Computed values

| formula | space group | case | theory | calculated widest gap near the Fermi level [eV] | calculated gap between filled and empty levels [eV] |
|---|---|---|---|---|---|
| K2ScTlCl6 | R3, no. 146 | Sr incorporated on the K sublattice (Sr_{K}) (site 1 of 2), 1 in 8 | GGA-PBEsol | 3.501 | 0.000 |